First-principles data

At the r²SCAN level, a complex of one oxygen vacancy and 2 additional fluorine atoms near the boundary between an amorphous Al2O3 film and bixbyite-phase In2O3(001) (5.2 Å deep in a-Al2O3, measured from interface 1) (remark: one site in one model; not checked against measurements) shows a binding energy (positive if bound) relative to 2 free F atoms (charge 0 before and after) of 12.41 eV.

At the r²SCAN level, an O vacancy with added 2 F near the interface of amorphous SiO2 on amorphous InGaZnO4 (model 2) (5.7 Å into the amorphous SiO2 from interface 1) (remark: one site in one model; not checked against measurements) shows a binding energy (positive if bound) relative to 2 free F atoms (charge 0 before and after) of 11.00 eV, a binding energy (positive if bound) relative to 2 free F atoms (Fermi level at the VBM of amorphous InGaZnO4) of 9.44 eV, a binding energy (positive if bound) relative to 2 free F atoms (Fermi level at mid-gap of amorphous InGaZnO4) of 10.95 eV and a binding energy (positive if bound) relative to 2 free F atoms (Fermi level at the CBM of amorphous InGaZnO4) of 11.00 eV.

According to HSE06, oxygen vacancy with 2 incorporated fluorine atoms near the interface of amorphous Al2O3 on amorphous InGaZnO4 (0.2 Å deep in a-InGaZnO4, measured from interface 1) (remark: one site in one model; a lower structure may be missing; not checked against measurements) has a binding energy (positive if bound) relative to 2 free F atoms (charge +2 before and after) of 6.05 eV, a binding energy (positive if bound) relative to 2 free F atoms (Fermi level at the VBM of amorphous InGaZnO4) of 6.05 eV, a binding energy (positive if bound) relative to 2 free F atoms (Fermi level at mid-gap of amorphous InGaZnO4) of 6.05 eV and a binding energy (positive if bound) relative to 2 free F atoms (Fermi level at the CBM of amorphous InGaZnO4) of 8.63 eV.

According to HSE06, an O vacancy with added 2 F near the interface of amorphous Al2O3 on amorphous InGaZn4O7 (0.1 Å into the amorphous Al2O3 from interface 1) (remark: one site in one model; a nearby site is lower; a lower state of another sort isn't counted; a lower structure may be missing; not checked against measurements) has a binding energy (positive if bound) relative to 2 free F atoms (Fermi level at the VBM of amorphous InGaZn4O7) of 5.29 eV, a binding energy (positive if bound) relative to 2 free F atoms (Fermi level at mid-gap of amorphous InGaZn4O7) of 7.76 eV and a binding energy (positive if bound) relative to 2 free F atoms (Fermi level at the CBM of amorphous InGaZn4O7) of 10.24 eV.

At the HSE06 level, oxygen vacancy with 2 incorporated fluorine atoms near the interface of amorphous HfO2 on amorphous InGaZn4O7 (1.8 Å deep in a-HfO2, measured from interface 1) (remark: one site in one model; the defect moves or rebonds away from this site; a lower structure may be missing; not checked against measurements) shows a binding energy (positive if bound) relative to 2 free F atoms (Fermi level at the VBM of amorphous InGaZn4O7) of 3.07 eV, a binding energy (positive if bound) relative to 2 free F atoms (Fermi level at mid-gap of amorphous InGaZn4O7) of 5.54 eV and a binding energy (positive if bound) relative to 2 free F atoms (Fermi level at the CBM of amorphous InGaZn4O7) of 8.01 eV.

According to HISS, oxygen vacancy with 2 incorporated fluorine atoms near the interface of amorphous HfO2 on amorphous InGaZnO4 (0.8 Å deep in a-InGaZnO4, measured from interface 1) (remark: one site in one model; includes a wider rearrangement of the stack; not checked against measurements) has a binding energy (positive if bound) relative to 2 free F atoms (charge 0 before and after) of 10.68 eV.

At the r²SCAN level, oxygen vacancy with 2 incorporated fluorine atoms near the interface of amorphous HfO2 on amorphous InGa3Zn2O8 (1.0 Å deep in a-HfO2, measured from interface 1) (remark: one site in one model; includes a wider rearrangement of the stack; a lower structure may be missing; not checked against measurements) shows a binding energy (positive if bound) relative to 2 free F atoms (charge +2 before and after) of 6.58 eV, a binding energy (positive if bound) relative to 2 free F atoms (Fermi level at the VBM of amorphous InGa3Zn2O8) of 6.58 eV, a binding energy (positive if bound) relative to 2 free F atoms (Fermi level at mid-gap of amorphous InGa3Zn2O8) of 8.04 eV and a binding energy (positive if bound) relative to 2 free F atoms (Fermi level at the CBM of amorphous InGa3Zn2O8) of 9.75 eV.

At the HISS level, an O vacancy with added 2 F near the interface of amorphous HfO2 on amorphous In2O3 (2.4 Å into the amorphous In2O3 from interface 1) (remark: one site in one model; a lower structure may be missing; not checked against measurements) shows a binding energy (positive if bound) relative to 2 free F atoms (Fermi level at the VBM of amorphous In2O3) of 3.13 eV, a binding energy (positive if bound) relative to 2 free F atoms (Fermi level at mid-gap of amorphous In2O3) of 6.09 eV and a binding energy (positive if bound) relative to 2 free F atoms (Fermi level at the CBM of amorphous In2O3) of 9.05 eV.

According to HSE06, a regular Si-Si bond with added 2 F near the interface of SiO2 on Si(001) (model 2) (1.9 Å into the Si from interface 1) (remark: one site in one model; not checked against measurements) has a binding energy (positive if bound) relative to 2 free F atoms (charge +2 before and after) of 8.83 eV, a binding energy (positive if bound) relative to 2 free F atoms (charge 0 before and after) of 9.42 eV, a binding energy (positive if bound) relative to 2 free F atoms (Fermi level at the VBM of Si) of 9.42 eV, a binding energy (positive if bound) relative to 2 free F atoms (Fermi level at mid-gap of Si) of 9.42 eV and a binding energy (positive if bound) relative to 2 free F atoms (Fermi level at the CBM of Si) of 9.42 eV.